Calculated properties

At the hybrid DFT (HSE06) level, the (110) surface of Na2LiRhH6 in Fm-3m (10.2 Å film) shows an electron affinity of 2.2 eV.
According to DFT (PBEsol), the rhombohedral Ta7Rh6 (10-11) surface in #166 (8.8 Å film) has a work function of 4.4 eV.